Calculated properties

According to DFT (r2SCAN), a neutral Ge antisite on the Ga site (GeGa) (site 3 of 3) in tetragonal Ba2ZnGa4Ge3 (P-4m2, no. 115) (30-atom cell) has a D(E) averaged from about 0.4 eV below to about 0.4 eV above EF of 0.273 states/eV per atom.

According to hybrid DFT (HSE06), the neutral Li vacancy (VLi) in tetragonal LiAgCl2 (I-42d, no. 122) (32-atom cell, from the pure elements) (remark: doubtful: it includes the strain energy of another functional's geometry) has a formation energy of 4.9 eV.

According to WC, the (100) surface of NiSi2P3 (Imm2) (7.0 Å film) has a surface energy per unit area of 1.1 J/m^2.

At the PET-OMat-S (machine-learned potential) level, triclinic Fe2Co4NiPd3 (P1, no. 1) shows a Hill-averaged shear modulus GH of 62.18 GPa, a VRH-averaged elastic modulus E of 164.5 GPa, a highest phonon frequency at q = 0 for the cell used in the calculation of 262.2 1/cm, an E_mix (ref. FeCo2Ni2 and FeCo2Pd2, both C2/m) of 11.63 meV per atom, a Poisson's ratio from the Hill-averaged bulk and shear moduli of 0.323 and an isotropic aggregate VP of 4.973 km/s.

At the HISS level, the (010) surface of LiVTiSe4 (Cm) (3.5 Å film) shows a net magnetic moment μ of 0.3 μ_B/atom.

At the DFT-PBEsol level, Rb2InBiI6 (R3) shows a Debye temperature from elastic constants of 91.39 K.

According to DFT (LDA), tetragonal Rh3NiAl4 (P4/mmm, no. 123) has a D(E) averaged from about 0.4 eV below to about 0.4 eV above EF of 0.367 states/eV per atom.

At the DFT-PBEsol level, substitutional Rh on the Co site (RhCo) (next to 6 Co, 5 Ni and 1 Pd) in monoclinic Co3PdNi4 (Pm, no. 6) (1 in 12) shows an a of 4.326 angstrom, a unit cell dimension b of 2.521 angstrom, a cell length c of 8.172 angstrom, a ⟨d⟩ from the doped site to its 12 NNs of 2.545 angstrom and a volumetric strain based on volume per atom of 1.069 %.

At the vdW-DF2 level, substitutional Sb on the Ge site (SbGe) (next to 3 In) in monoclinic Ba3In2Ge4 (C2/m, no. 12) (1 in 12) (remark: doubtful: it includes the strain energy of another functional's geometry) shows a substitution energy of -0.3 eV.

According to DFT (r2SCAN), trigonal ZrMoS4 (P-3m1, no. 164) has a D(E) averaged from about 0.4 eV below to about 0.4 eV above EF of 0.227 states/eV per atom.

At the DFT-PBEsol level, the neutral C vacancy (VC) (site 1 of 2) in rhombohedral Ti5C3P2 (R-3m, no. 166) (40-atom cell, from the pure elements) shows a formation energy of 2.3 eV.

According to SCAN, substitutional Si on the Bi site (Si_Bi) in dreyerite (bismuth orthovanadate) (1 in 6) (remark: doubtful: it includes the strain energy of another functional's geometry) has a substitution energy of -1.0 eV.

According to DFT (LDA), cubic ZrRuSb(110) surface (F-43m, no. 216) (6.6 Å film) (remark: doubtful: it includes the strain energy of another functional's geometry) has a surface energy per unit area of 1.8 J/m^2.

According to DFT-PBEsol, monoclinic InAlS2(100) surface (C2, no. 5) (10.0 Å film) has a valence band maximum below the vacuum level of 4.8 eV.

At the r²SCAN+D4 level, the (110) surface of BaCaAu2 (P4/mmm) (8.0 Å film) shows a surface energy per unit area of 0.6 J/m^2.

At the hybrid DFT (HSE06) level, a neutral Sn antisite on the Sc site (SnSc) in monoclinic ScAgSn2Se4 (P2/m, no. 10) (32-atom cell, from the pure elements) (remark: doubtful: it includes the strain energy of another functional's geometry) shows a formation energy of 3.1 eV.